Simulation summary

## GeRu<sub>2</sub>O<sub>6</sub> [P-31m, #162]
HSEsol results
computed bandgap: 0.0 eV

## GaPtRhMn [F-43m, #216]
PBEsol+DMFT results
computed bandgap: 0.0 eV

## MnNbAl [P63/mmc], on the lattice of TiNbAl
DFT (LDA) results
computed bandgap: 0.0 eV

## AuGeAs [C2, #5]
DFT-HSE06 results
computed bandgap: 0.5 eV

## zinc telluride [I4/m, #87]
RS-DDH+SOC results
computed bandgap: 2.0 eV
experimental value: ZnTe (F-43m): band gap = 2.26 eV (298 K)

## CdKClBr<sub>2</sub> [P2<sub>1</sub>/m, #11]
DFT-PBEsol results
computed bandgap: 3.0 eV

## Po3SeS5 [P1]
optB86b-vdW results
computed bandgap: 0.9 eV

## HfTeSe<sub>2</sub>S<sub>2</sub> [P-1, #2]
HSE06+D3(BJ) results
computed bandgap: 1.2 eV

## LiNbO3-type magnesium titanate [R3c, #161], -1.5% strain applied along the [0001] axis
DD-r2SCANH results
computed bandgap: 5.6 eV
experimental value: unstrained MgTiO3 (geikielite, R-3): band gap = 3.7 eV

## ordered PbGe<sub>0.25</sub>Sn<sub>0.75</sub> [Cmm2, #35], +1.2% strain applied along the [001] axis
r2SCAN+SOC results
computed bandgap: 0.0 eV

## WAlScO<sub>6</sub> [P312, #149]
DFT-HSE06 results
computed bandgap: 4.3 eV

## Mg2OS [Pmmn], +0.8% biaxial strain in the (001) plane
AK13 results
computed bandgap: 5.0 eV

## CuC<sub>2</sub>N<sub>2</sub>O<sub>2</sub> [P-1, #2]
rVV10 results
remark: not the ground state
computed bandgap: 0.2 eV

## Al<sub>2</sub>Cs<sub>2</sub>P<sub>2</sub>S [C2/m, #12]
mBJ results
computed bandgap: 2.7 eV

## SnGe3O6 [R3]
DSH results
computed bandgap: 4.7 eV

## IrNi2InB [P4/mmm]
SOGGA results
computed bandgap: 0.0 eV

## Hg<sub>3</sub>CdMgS<sub>5</sub> [R3m, #160], under biaxial strain of -4.5% in the (10-10) plane
PBEsol+D3(BJ) results
computed bandgap: 0.2 eV

## NiRuBaGe<sub>2</sub> [I-4m2, #119]
DFT-HSE06 results
computed bandgap: 0.0 eV

## AlNaCs<sub>2</sub>Br<sub>3</sub>F<sub>3</sub> [Fmm2, #42]
vdW-DF-cx results
computed bandgap: 3.9 eV

## thallium hexafluoroantimonate [C2/m, #12], under biaxial strain of +0.5% in the (001) plane
sX-LDA results
computed bandgap: 4.9 eV

## Pt<sub>3</sub>Nb<sub>5</sub> [Cmmm, #65]
DFT-HSE06 results
computed bandgap: 0.0 eV

## CaPb4Se4S [I4/m]
HISS results
computed bandgap: 1.6 eV

## VNi<sub>2</sub>PO<sub>7</sub> [Cm, #8]
DFT-HSE06 results
computed bandgap: 3.7 eV

## MoHf [Cmm2, #35]
DFT-HSE06 results
computed bandgap: 0.0 eV